First-principles data

N2(ads) → 2 N(ads) on Rh(211) covered with 9.4 NH nm⁻², simulation cell of 1.07 nm² in the surface plane
functional: harmonic transition-state theory on RPBE//rev-vdW-DF2
remark: the barrier may be too high, as the path starts above the reactants' lowest state; the layer rearranges into a higher form than its reference, and a lower one may exist; the reactant is unbound in this method, so this means little
200 °C forward rate constant, log10(k/s⁻¹): -23.9
300 °C forward rate constant, log10(k/s⁻¹): -17.8
400 °C forward rate constant, log10(k/s⁻¹): -13.5

reaction Ru(PhEt)* → Ru(cyclo[C(CH2CH2)CHCHCHCHCH])* + H* on Ru(10-15) precovered with 13.3 O per nm², 1.35 nm² cell, PhEt: ethylbenzene
functional: harmonic transition-state theory on optB88-vdW//rev-vdW-DF2
remark: the same calculation in rev-vdW-DF2 missed its lab check on clean surfaces' barriers; the surface itself rearranges; the search may have missed a lower arrangement of the layer
200 °C forward rate constant, log10(k/s⁻¹): -10.9
300 °C forward rate constant, log10(k/s⁻¹): -6.9
400 °C forward rate constant, log10(k/s⁻¹): -4.1

dissociation of adsorbed CH3CH(CH3)OH to adsorbed CH3CH(CH3)O and H on Ir(111) with 3.1 preadsorbed acetylacetonate ligands per nm², 1.61 nm² cell, acac: acetylacetonate
functional: harmonic transition-state theory on optB88-vdW//rev-vdW-DF2
remark: the same calculation in rev-vdW-DF2 missed its lab check on clean surfaces' barriers; the layer has a lower arrangement that the search missed; the search may have missed a lower arrangement of the layer; may be too fast, as any rise to the separated fragments isn't counted
200 °C forward rate constant, log10(k/s⁻¹): 3.8
300 °C forward rate constant, log10(k/s⁻¹): 5.3
400 °C forward rate constant, log10(k/s⁻¹): 6.4
log10(reaction probability per collision from the gas) at 300 °C, site blocking by the layer ignored: -8.4

dissociation of adsorbed HCOOH to adsorbed HCO and OH on the Mo(321) surface with (CH3)3CN preadsorbed at a coverage of 3.0 nm⁻², simulation cell of 1.67 nm² in the surface plane
functional: harmonic transition-state theory on rev-vdW-DF2
remark: this method missed its lab check on clean surfaces' barriers; the layer rearranges into a lower form than its reference; the layer has a lower arrangement that the search missed; counts from the reactant's rearranged layer; the top may be too high, as its layer is in a higher form than the reactant's; the search may have missed a lower arrangement of the layer
200 °C forward rate constant, log10(k/s⁻¹): 9.6
300 °C forward rate constant, log10(k/s⁻¹): 10.2
400 °C forward rate constant, log10(k/s⁻¹): 10.7